Simulation summary

According to LDA, Cs2SnCl4I2 (I4/mmm) (remark: doubtful) has a m_h* (harmonic average over directions) of 0.913 m_0.